| Formula | Symmetry | Case | Method | Result |
|---|---|---|---|---|
| HfZrTiNi3PdAs4 | Pm | holes | HSE06 + spin-orbit coupling | thermopower at room temperature for a doping level of 1e+18 cm⁻³ -5 μV K⁻¹; thermopower at room temperature for a doping level of 1e+19 cm⁻³ -4 μV K⁻¹; thermopower at room temperature for a doping level of 1e+20 cm⁻³ 2 μV K⁻¹; thermopower at room temperature for a doping level of 1e+21 cm⁻³ 24 μV K⁻¹ |
| Ba₂MgS₃ | Pnma | T = 300 K | r²SCAN+rVV10 | heat-carrier mean free path (median) 41 nm; thermal-conductivity-weighted median phonon group velocity 2.3 km s⁻¹; median relaxation time τ of the heat carriers 16 ps |